{"compound": "MgLa2N2", "space_group": "I4/mmm", "method": "hybrid DFT (HSE06)", "near-Fermi-level density of states (DOS, window half-width ≈ 0.4 eV) [states/eV per atom]": 0.268}
{"compound": "tetragonal BaCu3Si", "space_group": "P4/nmm", "method": "r2SCAN+SOC", "near-Fermi-level density of states (DOS, window half-width ≈ 0.4 eV) [states/eV per atom]": 0.469}
{"compound": "Y2Si3Ge3", "space_group": "Amm2", "system": "1 + 1 superlattice", "method": "MS2", "near-Fermi-level density of states (DOS, window half-width ≈ 0.4 eV) [states/eV per atom]": 0.317}
{"compound": "hexagonal BaSrNi2S6", "space_group": "P-6m2", "system": "superlattice with a 1 + 1 repeat", "method": "v2-sregTM", "remark": "doubtful: the average over energy may be far from the value at the Fermi level itself, and can even change the other way", "near-Fermi-level density of states (DOS, window half-width ≈ 0.4 eV) [states/eV per atom]": 0.419}